Calculated properties

formula & symmetry & system & method & remark & result \\
\hline
Hf3O3N2 & Cmcm & Hf vacancy, site 4c at 0 0.19 0.25 & r2SCAN with HSE06 band edges & - & zero phonon line (hole capture at charge -1) 2.50 eV; relaxation energy (hole capture at charge -1) 1.00 eV; mean phonon energy (hole capture at charge -1) 95 meV; lower bound on the Huang Rhys factor (hole capture at charge -1) 10.5; classical barrier to nonradiative capture (hole capture at charge -1) 0.56 eV; emission peak if radiative (hole capture at charge -1) 1.50 eV \\
double perovskite UMgSr$_{2}$O$_{6}$ & - & V$_\text{O}$ center, site 4e at 0.18 0.21 0.46 & r2SCAN with HSE06 band edges & further charges may be stable & zero phonon line (hole capture at charge +1) 2.42 eV; relaxation energy (hole capture at charge +1) 0.86 eV; mean phonon energy (hole capture at charge +1) 71 meV; lower bound on the Huang Rhys factor (hole capture at charge +1) 12.2; classical barrier to nonradiative capture (hole capture at charge +1) 0.70 eV; emission peak if radiative (hole capture at charge +1) 1.56 eV \\
CoBO$_{3}$ & R$\bar{3}$c & aluminum at the boron position & r2SCAN with HSE06 band edges & - & zero phonon line (electron capture at charge +1) 1.91 eV; relaxation energy (electron capture at charge +1) 0.09 eV; emission peak if radiative (electron capture at charge +1) 1.83 eV; emission width at 300 K (electron capture at charge +1) 0.16 eV \\
1T-HfS$_{2}$ & P$\bar{3}$m1 & titanium at the hafnium position & r2SCAN+rVV10 with HSE06 band edges & - & zero phonon line (hole capture at charge -1) 1.53 eV; relaxation energy (hole capture at charge -1) 0.39 eV; mean phonon energy (hole capture at charge -1) 35 meV; lower bound on the Huang Rhys factor (hole capture at charge -1) 11.2; classical barrier to nonradiative capture (hole capture at charge -1) 0.83 eV; emission peak if radiative (hole capture at charge -1) 1.14 eV \\
B4C & Cm & H on C's site, site 2a at 0.57 0 0.92 & r2SCAN with HSE06 band edges & - & zero phonon line (electron capture at charge 0) 2.68 eV; relaxation energy (electron capture at charge 0) 0.54 eV; mean phonon energy (electron capture at charge 0) 86 meV; lower bound on the Huang Rhys factor (electron capture at charge 0) 6.3; classical barrier to nonradiative capture (electron capture at charge 0) 2.11 eV; emission peak if radiative (electron capture at charge 0) 2.14 eV \\
β-SrCN$_{2}$ & - & lithium at the strontium position & r2SCAN with HSE06 band edges & further charges may be stable & zero phonon line (electron capture at charge 0) 3.10 eV; relaxation energy (electron capture at charge 0) 0.82 eV; mean phonon energy (electron capture at charge 0) 54 meV; lower bound on the Huang Rhys factor (electron capture at charge 0) 15.4; classical barrier to nonradiative capture (electron capture at charge 0) 1.58 eV; emission peak if radiative (electron capture at charge 0) 2.28 eV \\
Ba2SeS & R-3m & Ba vacancy & r2SCAN+rVV10 with HSE06 band edges & further charges may be stable & zero phonon line (electron capture at charge -1) 1.94 eV; relaxation energy (electron capture at charge -1) 0.45 eV; mean phonon energy (electron capture at charge -1) 17 meV; lower bound on the Huang Rhys factor (electron capture at charge -1) 25.9; classical barrier to nonradiative capture (electron capture at charge -1) 1.25 eV; emission peak if radiative (electron capture at charge -1) 1.49 eV \\
BiGa$_{2}$S$_{4}$ & P4/nnc & fluorine at the sulfur position & r2SCAN with HSE06 band edges & further charges may be stable & zero phonon line (hole capture at charge -1) 1.89 eV; relaxation energy (hole capture at charge -1) 1.06 eV; mean phonon energy (hole capture at charge -1) 17 meV; lower bound on the Huang Rhys factor (hole capture at charge -1) 64.4; classical barrier to nonradiative capture (hole capture at charge -1) 0.16 eV; emission peak if radiative (hole capture at charge -1) 0.83 eV \\
BaHf$_{2}$O$_{5}$ & C2/m & potassium at the barium position, position 2a, x/a = 0, y/b = 0, z/c = 0 & r2SCAN with HSE06 band edges & further charges may be stable & zero phonon line (electron capture at charge 0) 4.10 eV; relaxation energy (electron capture at charge 0) 1.24 eV; mean phonon energy (electron capture at charge 0) 48 meV; lower bound on the Huang Rhys factor (electron capture at charge 0) 25.8; classical barrier to nonradiative capture (electron capture at charge 0) 1.66 eV; emission peak if radiative (electron capture at charge 0) 2.87 eV \\
Ba$_{3}$Ti$_{2}$O$_{7}$ & Fmm2 & titanium-site vacancy & r2SCAN with HSE06 band edges & further charges may be stable & zero phonon line (electron capture at charge -3) 2.16 eV; relaxation energy (electron capture at charge -3) 0.70 eV; mean phonon energy (electron capture at charge -3) 39 meV; lower bound on the Huang Rhys factor (electron capture at charge -3) 17.7; classical barrier to nonradiative capture (electron capture at charge -3) 0.77 eV; emission peak if radiative (electron capture at charge -3) 1.47 eV \\
RbSn$_{2}$(PO$_{4}$)$_{3}$ & R$\bar{3}$ & oxygen-site vacancy, crystallographic site 18f, atomic coordinates (0.03, 0.83, 0.1) & r2SCAN with HSE06 band edges & - & zero phonon line (hole capture at charge -1) 5.12 eV; relaxation energy (hole capture at charge -1) 1.31 eV; mean phonon energy (hole capture at charge -1) 72 meV; classical barrier to nonradiative capture (hole capture at charge -1) 2.78 eV; emission peak if radiative (hole capture at charge -1) 3.81 eV; emission width at 300 K (hole capture at charge -1) 0.77 eV \\
HfGeO$_{4}$ & I4$_{1}$/a & terbium at the hafnium position & r2SCAN with HSE06 band edges & - & zero phonon line (electron capture at charge 0) 5.23 eV; relaxation energy (electron capture at charge 0) 1.32 eV; mean phonon energy (electron capture at charge 0) 59 meV; lower bound on the Huang Rhys factor (electron capture at charge 0) 22.5; classical barrier to nonradiative capture (electron capture at charge 0) 2.88 eV; emission peak if radiative (electron capture at charge 0) 3.91 eV \\
AgPO$_{3}$ & P2$_{1}$/c & europium at the silver position & r2SCAN with HSE06 band edges & further charges may be stable & zero phonon line (electron capture at charge +2) 2.58 eV; relaxation energy (electron capture at charge +2) 0.53 eV; mean phonon energy (electron capture at charge +2) 54 meV; classical barrier to nonradiative capture (electron capture at charge +2) 1.96 eV; emission peak if radiative (electron capture at charge +2) 2.04 eV; emission width at 300 K (electron capture at charge +2) 0.45 eV \\
Cd$_{2}$ZnSe$_{3}$ & Imm2 & selenium on the zinc site & r2SCAN+rVV10 with HSE06 band edges & further charges may be stable & zero phonon line (electron capture at charge +1) 1.21 eV; relaxation energy (electron capture at charge +1) 0.57 eV; mean phonon energy (electron capture at charge +1) 19 meV; lower bound on the Huang Rhys factor (electron capture at charge +1) 30.0; classical barrier to nonradiative capture (electron capture at charge +1) 0.18 eV; emission peak if radiative (electron capture at charge +1) 0.64 eV \\
HfTiO4 & I-4m2 & O vacancy, site 4e at 0 0 0.21 & r2SCAN with HSE06 band edges & further charges may be stable; By its imaginary polar vibration the perfect crystal would distort at 0 K, and these numbers are for the undistorted form & zero phonon line (hole capture at charge +1) 3.48 eV; relaxation energy (hole capture at charge +1) 0.95 eV; mean phonon energy (hole capture at charge +1) 75 meV; lower bound on the Huang Rhys factor (hole capture at charge +1) 12.7; classical barrier to nonradiative capture (hole capture at charge +1) 1.68 eV; emission peak if radiative (hole capture at charge +1) 2.53 eV \\
NaPbB5O9 & P21/c & Bi on Pb's site & r2SCAN with HSE06 band edges & further charges may be stable & zero phonon line (hole capture at charge 0) 3.97 eV; relaxation energy (hole capture at charge 0) 1.40 eV; mean phonon energy (hole capture at charge 0) 69 meV; classical barrier to nonradiative capture (hole capture at charge 0) 1.17 eV; emission peak if radiative (hole capture at charge 0) 2.57 eV; emission width at 300 K (hole capture at charge 0) 0.78 eV \\